DFT results

crystal  system  theory  remark  a_iso(¹¹⁵In) [MHz]  ¹¹⁵In HFCC (smallest-magnitude principal component) [MHz]  ¹¹⁵In HFCC (intermediate-magnitude principal component) [MHz]  ¹¹⁵In A-tensor principal value (largest by absolute value) [MHz]
amorphous indium-gallium oxide (1:2 In:Ga)  In atom (neighbours O at 2.09, 2.12, 2.13, 2.26, 2.35 and 2.62 Å; nearest metal Ga at 3.10 Å; 5.3 Å from the defect) at an O vacancy (charge +1; the missing O was bonded to 1 In and 2 Ga; nearest metals Ga at 2.0 Å, In at 2.0 Å, Ga at 2.5 Å, Ga at 3.0 Å and Ga at 3.4 Å)  LAK on r²SCAN geometries  not checked against measurements; a learned potential made the glass; the isotropic part lacks core polarization; this form is never the stable one in HSE06  76.2  75.0  75.1  78.6
amorphous In2O3  In atom (neighbours O at 2.12, 2.14, 2.18, 2.21, 2.22 and 2.29 Å; nearest metal In at 3.00 Å; 4.63 Å from the defect) at an O vacancy with one H 3.3 Å away (charge 0; as H on metal; the missing O was bonded to 3 In; the metals nearest to the vacant site are In at 1.6 Å, In at 2.1 Å, In at 2.4 Å, In at 3.1 Å and In at 3.8 Å)  DFT (r2SCAN)  not checked against measurements; a learned potential made the glass; this method's Ga and In couplings were 30 to 70% too small in two measured radicals; the isotropic part lacks core polarization; this form is never the stable one in HSE06  93.0  89.0  89.0  102
amorphous InGaZnO4 (cooled at 3 K/ps)  In atom (neighbours O at 2.05, 2.08, 2.09, 2.26 and 2.45 Å; nearest metal Zn at 2.92 Å; 6.3 Å from the defect) at an O vacancy holding one H (charge 0; as H on metal; the missing O was bonded to 2 In and 1 Ga; nearest metals Ga at 1.7 Å, In at 2.0 Å, In at 2.4 Å, Ga at 3.3 Å and Zn at 3.4 Å)  HSE06 on r²SCAN geometries  not checked against measurements; a learned potential made the glass; it may ionize in a larger cell; this method's Ga and In couplings were 30 to 70% too small in two measured radicals; the isotropic part lacks core polarization; this form is never the stable one in HSE06  248  243  243  257
amorphous oxide with a metal composition of In:Ga:Zn = 3:1:1  In atom (neighbours O at 2.05, 2.21 and 2.24 Å; H at 1.85 Å; nearest metal Ga at 3.03 Å; 1.69 Å from the defect) at an O vacancy with one H 2.2 Å away (charge 0; as H on metal; the missing O was bonded to 2 In and 1 Ga; the metals nearest to the vacant site are In at 1.7 Å, Ga at 1.9 Å, In at 2.9 Å, Zn at 3.2 Å and In at 3.4 Å)  LAK on r²SCAN geometries  not checked against measurements; a learned potential made the glass; it may ionize in a larger cell; the isotropic part lacks core polarization; this form is never the stable one in HSE06  1128  1067  1080  1237
amorphous indium-gallium oxide (1:5 In:Ga)  In atom (neighbours O at 2.09, 2.10, 2.11 and 2.54 Å; nearest metal Ga at 3.17 Å; 1.84 Å from the defect) with the most spin in its sphere at an O vacancy with one H 3.9 Å away (charge 0; as H on metal; the missing O was bonded to 1 In and 2 Ga; the metals nearest to the vacant site are Ga at 1.8 Å, In at 1.8 Å, Ga at 2.3 Å, In at 3.3 Å and Ga at 3.5 Å)  LAK on r²SCAN geometries  not checked against measurements; a learned potential made the glass; the isotropic part lacks core polarization; this form is never the stable one in HSE06  2614  2538  2540  2764
amorphous indium-gallium oxide (1:1 In:Ga)  In atom (neighbours O at 2.02, 2.05, 2.09 and 2.18 Å; nearest metal Ga at 3.10 Å; 2.2 Å from the defect) at an O vacancy with one H 3.1 Å away (charge 0; as H on metal; the missing O was bonded to 1 In and 2 Ga; the metals nearest to the vacant site are Ga at 1.9 Å, Ga at 2.2 Å, In at 2.2 Å, Ga at 2.6 Å and Ga at 3.5 Å)  DFT (r2SCAN)  not checked against measurements; a learned potential made the glass; it may ionize in a larger cell; this method's Ga and In couplings were 30 to 70% too small in two measured radicals; the isotropic part lacks core polarization; this form is never the stable one in HSE06  532  511  513  572
amorphous oxide with a metal composition of In:Ga:Zn = 10:1:1  In atom (neighbours O at 2.09, 2.09 and 2.18 Å; H at 2.00 Å; nearest metal In at 2.98 Å; 1.88 Å from the defect) with the most spin in its sphere at an O vacancy holding one H (charge 0; as H on metal; the missing O was bonded to 4 In; nearest metals In at 1.9 Å, In at 2.0 Å, In at 2.5 Å, In at 2.9 Å and In at 4.1 Å)  HSE06 on r²SCAN geometries  not checked against measurements; a learned potential made the glass; it may ionize in a larger cell; this method's Ga and In couplings were 30 to 70% too small in two measured radicals; the isotropic part lacks core polarization; this form is never the stable one in HSE06  1806  1728  1739  1951